Calculated properties

crystal, symmetry, system, theory, remark, result
C15 NbCo2, -, "point defect Ca_Nb, 1-in-8 replacement", vdW-DF3-opt1, -, density of states N(E) averaged over approximately E_F ± 0.4 eV 1.442 states/eV per atom
magnesium beryllium selenide (MgBeSe2), #8, "(010) facet, thickness t = 5.8 Å", HSE06, -, calculated minimum direct band gap 3.330 eV
Au2ZnAgPd4In4, #8, -, BEEF-vdW, -, density of states N(E) averaged over approximately E_F ± 0.4 eV 0.334 states/eV per atom
InSn, I41/amd, "(110) surface, 3.4 Å film", r²SCAN, -, work function Φ 4.14 eV
Tl3ClBr2, Immm, "(010) surface, 13.0 Å film", GGA-PBEsol, -, ionization potential 5.31 eV
rubidium calcium zinc selenide (Rb2CaZn2Se4), #12, -, GGA-PBEsol, doubtful, hole effective mass (harmonic mean over directions) 0.755 m_0
RhCo3Al4, P4/mmm, -, vdW-DF-cx, -, density of states N(E) averaged over approximately E_F ± 0.4 eV 0.456 states/eV per atom
calcium ruthenium platinum silicide (CaRuPtSi2), #119, "point defect Al_Si, 1-in-10 replacement", optB88-vdW, -, density of states N(E) averaged over approximately E_F ± 0.4 eV 0.360 states/eV per atom
sodium gold carbide (NaAuC2), #123, "(110) facet, thickness t = 10.5 Å", PBEsol+D3, doubtful: it includes the strain energy of another functional's geometry, E_surf 0.43 J/m²
ordered In0.125Ga0.875P, #38, "point defect V_Ga^{0} (site 3 of 4), periodic cell with 32 atoms", HSE06, -, calculated widest gap in the density of states around E_F 1.668 eV; calculated gap between the highest occupied and lowest unoccupied levels 0.000 eV
CaCu2O4, Pmna, "Zn substituting for Cu, 1 in 8", GGA-PBEsol, doubtful: two programs disagree under PBEsol, substitutional energy -0.32 eV
TaW2MoP4, P-6m2, -, GGA-PBEsol, -, B_0 241 GPa
Cu3In intermetallic, #194, "(0001) facet, thickness t = 6.4 Å", r²SCAN, -, work function Φ 4.54 eV
Ba2AuGa3Al4 intermetallic, #115, "point defect Sr_Ba, 1-in-8 replacement", r²SCAN, -, substitutional energy 0.00 eV
yttrium scandium indium nitride (YSc2In3N6), #25, "point defect V_In^{0} (site 3 of 3), periodic cell with 24 atoms", PBEsol+SOC, doubtful, M_tot per cell 0.144 Bohr magnetons; maximum spin magnetic moment on a single atom 0.023 Bohr magnetons
zinc tantalum oxide (Zn3Ta2O8), #15, -, LDA, doubtful: it includes the strain energy of another functional's geometry, E_form -2.66 eV atom⁻¹
Sr2Ni3 intermetallic, #164, "(10-10) facet, thickness t = 14.0 Å", SG4, -, work function Φ 2.75 eV
RhCo5Ni intermetallic, #8, -, r²SCAN, -, density of states N(E) averaged over approximately E_F ± 0.4 eV 0.910 states/eV per atom; spin polarization ratio near the Fermi energy -67.26 %; maximum spin magnetic moment on a single atom 1.981 Bohr magnetons
NiTaO4, I41md, "(110) surface, 7.0 Å film", r²SCAN, -, electron affinity (EA) 7.27 eV
Mo2NiAl9 intermetallic, #1, "point defect V_Al^{0} (site 5 of 5), periodic cell with 36 atoms", HSE06, "doubtful: the average over energy may be far from the value at the Fermi level itself, and can even change the other way", density of states N(E) averaged over approximately E_F ± 0.4 eV 0.386 states/eV per atom
indium vanadium oxide (In2V2O7), #12, -, r²SCAN, -, hole effective mass (harmonic mean over directions) 1.327 m_0; polycrystalline shear modulus in the Voigt-Reuss-Hill approximation 49.62 GPa; Young's modulus E in the Hill approximation 134.1 GPa; maximum spin magnetic moment on a single atom 0.836 Bohr magnetons; isotropic Poisson ratio (VRH) 0.351; aggregate compressional wave velocity V_P 6.553 km/s
lanthanum titanium niobium oxide (LaTiNbO6), #5, "point defect N_O (site 2 of 6), 1-in-24 replacement", r2SCAN+D3(BJ)-ATM, doubtful: it includes the strain energy of another functional's geometry, substitutional energy 5.63 eV
rubidium potassium magnesium hydride (RbKMgH4), #107, -, GGA-PBEsol, -, V/N 16.2 Å3/atom
CaPdAuAg intermetallic, #119, "point defect Co_Au, 1-in-8 replacement", GGA-PBEsol, -, substitutional energy 2.22 eV
ordered Hf0.25Zr0.5Ti0.25N(010) surface, #12, thickness t = 7.9 Å, HSE06, -, density of states N(E) averaged over approximately E_F ± 0.2 eV 0.336 states/eV per atom
copper hafnium selenide (Cu2HfSe3), #12, "(110) facet, thickness t = 3.7 Å", HSE06, -, average nearest-neighbour interatomic distance 2.372 angstrom; slab thickness d between the centres of the outermost atoms 4.353 angstrom; min. internuclear distance 2.329 angstrom
scandium silver carbide (Sc2Ag2C), #166, -, HSEsol, -, density of states N(E) averaged over approximately E_F ± 0.2 eV 0.333 states/eV per atom
Cr3B2, P4/mbm, "neutral B vacancy, 30-atom cell", MVS, -, density of states N(E) averaged over approximately E_F ± 0.4 eV 0.804 states/eV per atom
ScBiO3, Pnma, "(100) surface, 8.8 Å film", LDA, -, ionization potential 5.92 eV
NpAl3 intermetallic, #221, -, GGA-PBEsol, -, calculated gap between the highest occupied and lowest unoccupied levels 0.000 eV
Ca2Pd6Sb3, P-62m, "(10-10) surface, 6.6 Å film", HSE06, doubtful: it includes the strain energy of another functional's geometry, E_surf 0.89 J/m²
lanthanum rhodium gallium silicide (La2Rh3GaSi4), #115, "point defect V_Si^{0} (site 2 of 3), periodic cell with 30 atoms", HSE06, -, density of states N(E) averaged over approximately E_F ± 0.4 eV 0.414 states/eV per atom